Calculated properties

## interstitial H in amorphous Sn-Zn-O with an Sn/Zn atomic ratio of 1/2, mean over samples
DD-PBE0 + transition-state theory with r2SCAN prefactors results
remark: a learned potential made the glass; the activation energy is too high, to judge by measurements on In-Ga-Zn oxides
effective activation energy of defect diffusion, charge state +1, 100 to 400 °C: 1.13 eV

## interstitial hydrogen in amorphous indium gallium zinc oxide (In:Ga:Zn = 2:2:1), 168-atom sample no. 6
HSE06 + transition-state theory with r2SCAN prefactors results
remark: a learned potential made the glass; the activation energy is too high, to judge by measurements; corrected for the glass's own relaxation
effective activation energy of defect diffusion, charge state +1, 100 to 400 °C: 1.09 eV
lg(D0 / cm² s⁻¹), charge state +1, Arrhenius fit over 100–400 °C: -1.8